{"compound": "CsAgBr2", "space_group": "P4/mmm", "method": "r2SCAN+D3(BJ)", "remark": "doubtful: it includes the strain energy of another functional's geometry", "energy of mixing from AgBr and CsBr in the Fm-3m structure [meV/atom]": 292.1}